At the HSE06 on r2SCAN geometries level, an O atom (neighbours In at 2.13 Å (which has 5 O), In at 2.16 Å (5 O), In at 2.17 Å (4 O), In at 2.23 Å (6 O); 3.47 Å from the defect) at an O vacancy (charge +1; the missing O was bonded to 1 In and 2 Zn; nearest metals Zn at 2.0 Å, In at 2.2 Å, Zn at 2.9 Å, Ga at 3.1 Å and Ga at 3.3 Å) in low-density a-InGaZnO4 model with ρ = 5.24 g·cm⁻³ (remark: a learned potential made the glass; it may ionize in a larger cell; this form is never the stable one in HSE06) shows a s-projected atomic spin population (PAW sphere) of 0.012 electrons and a spin-up minus spin-down p occupancy of the atom's PAW sphere of 0.022 electrons.